First-principles data

[vdW-DF-cx] ordered Hf1.5Zr0.5Sn (P-4m2), under biaxial strain of -1.5% in the (001) plane: N(E) within ~0.2 eV of EF = 0.647 states/eV per atom, E_strain = 5.039 meV per atom, average in-plane stress (tensile positive) = -2.298 GPa
[r2SCAN] intermetallic Ta2WNb2 (I4mm): N(E) within ~0.2 eV of EF = 1.112 states/eV per atom, free-carrier plasma energy averaged over all directions = 7.886 eV, intraband plasma energy for polarisation parallel to the basal plane = 8.245 eV, Drude plasma frequency for light polarized along c = 7.117 eV, directionally averaged resistivity–mean free path product = 5.056 10⁻¹⁶ Ω m², basal-plane ρλ = 4.584 10⁻¹⁶ Ω m²
[LDA] niobium ruthenium silicide (NbRu3Si2) (P4/mmm): N(E) within ~0.2 eV of EF = 0.565 states/eV per atom
[r2SCAN] GePdNi2Si2 (P4mm): N(E) within ~0.2 eV of EF = 0.456 states/eV per atom, free-carrier plasma energy averaged over all directions = 5.295 eV, intraband plasma energy for polarisation parallel to the basal plane = 5.539 eV, Drude plasma frequency for light polarized along c = 4.771 eV, directionally averaged resistivity–mean free path product = 10.39 10⁻¹⁶ Ω m², basal-plane ρλ = 9.378 10⁻¹⁶ Ω m²
[WC] tantalum tungsten molybdenum phosphide (TaWMoP3) (Cm): N(E) within ~0.2 eV of EF = 0.499 states/eV per atom
[HSE06] intermetallic La3Zn2Ga (P4/mmm): N(E) within ~0.2 eV of EF = 0.905 states/eV per atom
[PBEsol] Au6Ag (P4/mmm): N(E) within ~0.2 eV of EF = 0.250 states/eV per atom, Hill-averaged shear modulus GH = 35.00 GPa, polycrystalline Young's modulus (Hill) = 97.23 GPa, single-crystal elastic constant C11 = 171.6 GPa, single-crystal elastic constant C12 = 141.7 GPa, single-crystal elastic constant C13 = 128.7 GPa
[MS1] V6CO2 (P-31m), at the lattice parameters of Ti6CO2: N(E) within ~0.2 eV of EF = 0.861 states/eV per atom
[HISS] Ti3Mo3Au2 (R32): N(E) within ~0.2 eV of EF = 0.657 states/eV per atom
[HSE12] LaCoNiP2 (I-4m2), +1% biaxial strain in the (001) plane (remark: doubtful: it relaxed to a cell whose proportions differ from the given one's by over 8%): N(E) within ~0.2 eV of EF = 0.300 states/eV per atom, spin polarisation of the electronic states near the Fermi level = -1.39 %, maximum spin magnetic moment on a single atom = 1.872 μB, E_strain = 1.568 meV per atom, average in-plane stress (tensile positive) = 1.543 GPa
[TASK] Nb2Pt (I4/mcm), at 9 GPa: N(E) within ~0.2 eV of EF = 0.809 states/eV per atom
[LDA] intermetallic ScAgCuCd (F-43m): N(E) within ~0.2 eV of EF = 0.640 states/eV per atom, mean Fermi velocity ⟨vF⟩ = 5.014 10⁵ m/s